r2SCAN+rVV10 run on monoclinic Sn₂Ag₃La (C2/m) finished: bulk modulus B0 = 75 GPa
GW (G0W0@r2SCAN) run on monoclinic Ga₂Sr₃N₄ (C2/c), start: r²SCAN finished: calculated band gap = 3.0 eV